1. atomic Cl adsorbed on bare tetragonal SrTiO3(001), SrO-ended, coverage of 0.83 nm⁻²: RPBE-D3//r2SCAN+rVV10 (remark: not checked against measurements; the real surface's reconstruction is left out) adsorption energy (negative if bound) -2.32 eV, adsorption energy relative to ½ Cl2 -1.03 eV
2. imidazole adsorbed on 4H-SiC(0001), with one OH on each top Si atom, molecularly adsorbed at 1.02 per nm²: rev-vdW-DF2//r2SCAN+rVV10 (remark: not checked against measurements; an idealized termination) adsorption energy (negative if bound) -0.46 eV
3. HNMe2 adsorbed on bare bixbyite Y2O3(111), coverage 0.52 per nm², intact: RPBE-D3//r2SCAN+rVV10 adsorption energy (negative if bound) -1.14 eV
4. cyclo[C(CH2CH3)(SiH3)CHCHCHCH] adsorbate on the Si-terminated (111) surface of NiSi2: rev-vdW-DF2 (remark: this method missed its lab check) adsorption energy E_ads (negative = bound) -0.87 eV, formation energy referenced to gas-phase CH4, SiH4 and H2 6.35 eV
5. SiMe3(NMe2) adsorbed on bare amorphous InGaZnO4, molecularly adsorbed at 0.86 per nm²: HSE06-D3//r2SCAN+rVV10 (remark: not checked against measurements; one small patch, and a learned potential made the glass) adsorption energy (negative if bound) -1.97 eV
6. H2 adsorbed on bare Si(100), with buckled dimers (p(2×2)), coverage 0.85 per nm², intact: RPBE-D3//r2SCAN+rVV10 (remark: the same calculation in r2SCAN+rVV10 missed its lab check) adsorption energy (negative if bound) -0.08 eV
7. dicobalt hexacarbonyl tert-butylacetylene adsorbed on α-cristobalite SiO2(101) with 2.4 OSiMe3 and 2.4 OH per nm², molecularly adsorbed at 0.61 per nm²: HSE06-D3//r2SCAN+rVV10 (remark: not checked against measurements; one of several forms of this termination) adsorption energy (negative if bound) -0.68 eV
8. SiHF3 on the (0001) surface of ruthenium: RPBE//rev-vdW-DF2 (remark: the same calculation in rev-vdW-DF2 missed its lab check) adsorption energy E_ads (negative = bound) 0.16 eV, formation energy referenced to gas-phase HF, SiH4 and H2 -3.36 eV
9. SiI2 adsorbed on the (110) facet of Mo3Si with Si as the terminating layer: rev-vdW-DF2 (remark: this method missed its lab check; some starts fell apart, so it may be short-lived) adsorption energy E_ads (negative = bound) -2.97 eV, formation energy referenced to gas-phase HI, SiH4 and H2 -3.05 eV
10. SiI3N(CH3)2 adsorbed on the Si-terminated (112) surface of tetragonal WSi2: rev-vdW-DF2 (remark: this method missed its lab check) adsorption energy E_ads (negative = bound) -1.21 eV, formation energy, gas references CH4, NH3, SiH4, HI and H2 -1.87 eV
11. RuCpEt(CO)2 adsorbed on Si0.5Ge0.5(100)-(2×1), with one H on each dimer atom, molecularly adsorbed at 0.82 per nm²: ωB97M-V//r2SCAN+rVV10 (remark: not checked against measurements; one random arrangement of the alloy) adsorption energy (negative if bound) -0.64 eV
12. CH2CHCHO on the (111) surface of rhodium: optB88-vdW//rev-vdW-DF2 (remark: the same calculation in rev-vdW-DF2 missed its lab check) adsorption energy E_ads (negative = bound) -2.05 eV, formation energy referenced to gas-phase CH4, H2O and H2 2.43 eV
13. AlMe2Cl adsorbed on bare α-Al2O3(0001), coverage 0.73 per nm², intact: rev-vdW-DF2//r2SCAN+rVV10 (remark: not checked against measurements; counts from the monomer, though the vapour can be largely dimers) adsorption energy (negative if bound) -4.02 eV
14. AlH(CH3)I on Al-terminated θ-CuAl2(001): RPBE//rev-vdW-DF2 (remark: the same calculation in rev-vdW-DF2 missed its lab check) adsorption energy E_ads (negative = bound) -1.25 eV, formation energy ΔEf with respect to solid aluminum and gaseous CH4, HI and H2 -1.14 eV
15. MoOCl4(ads) on NH-precovered Mo(110) with a NH areal density of 10.7 × 10^14 cm⁻², slab area 1.12 × 10⁻¹⁴ cm² per cell: optB88-vdW//rev-vdW-DF2 (remark: the same calculation in rev-vdW-DF2 missed its lab check on clean surfaces; the layer rearranges into a higher form than its reference, and a lower one may exist) adsorption energy E_ads (negative = bound) -3.45 eV
16. TiI4 adsorbate on the Si termination of TiSi2(111) (C54 structure) with an existing titanium adlayer of 17.6 atoms nm⁻², slab area 1.36 × 10⁻¹⁴ cm² per cell: RPBE//rev-vdW-DF2 (remark: the same calculation in rev-vdW-DF2 missed its lab check on clean surfaces; an adsorbed state may be short-lived; it may split as it lands) adsorption energy E_ads (negative = bound) -4.48 eV